rev-vdW-DF2 run on hexagonal BN, -0.8% uniaxial strain along [11-20] finished: energy difference ΔE with respect to the unstrained lattice = 1.568 meV per atom, σ (uniaxial, tension positive) = -6.824 GPa
PET-OMat-S (machine-learned potential) run on rock-salt ScN (space group Fm-3m), +1.5% biaxial strain in the (001) plane finished: energy difference ΔE with respect to the unstrained lattice = 6.418 meV per atom, mean in-plane stress σ∥ (positive = tensile) = 5.738 GPa